Crystal, System, Method, Remark, Result
non-crystalline In-Ga oxide of metal composition In:Ga = 1:5, "Ga atom (bonded to 4 O; 4.00 Å from the defect) at an O vacancy with one H 2.8 Å away (charge -1; as H on metal; the missing O was bonded to 3 Ga; the metals nearest to the vacant site are Ga at 1.5 Å, Ga at 1.7 Å, Ga at 2.2 Å, Ga at 3.2 Å and Ga at 3.3 Å)", r²SCAN, "such values missed their lab check; a learned potential made the glass; metals trap two of the electrons, and in HSE06 such forms are almost never as stable as charge +1", NQCC C_Q for Ga-71 29.2 MHz; asymmetry parameter η of the electric field gradient tensor 0.49
non-crystalline Ga-Zn oxide of metal composition Ga:Zn = 5:1, "Ga atom (bonded to 5 O; 3.70 Å from the defect) at an O vacancy holding one H (charge -1; as H on metal; the missing O was bonded to 2 Ga and 1 Zn; nearest metals Ga at 1.6 Å, Ga at 1.6 Å, Zn at 2.3 Å, Ga at 2.9 Å and Ga at 3.1 Å)", LAK on r2SCAN geometries, "such values missed their lab check; a learned potential made the glass; metals trap two of the electrons; the sign means little, as η is near 1", NQCC C_Q for Ga-71 -9.1 MHz